Q: What does GW (G0W0@r2SCAN) give for ordered Sc0.6In0.2Ga0.2N (Imm2, #44)?
A: The calculated largest gap near E_F is 2.018 eV and the calculated gap between the highest occupied and lowest unoccupied levels is 2.018 eV.